At the LDA+U level, K2VCl3F(010) (space group Immm) (film thickness 4.9 Å) (remark: not the ground state; doubtful: it includes the strain energy of another functional's geometry) shows a surface energy γ of 0.38 J/m^2.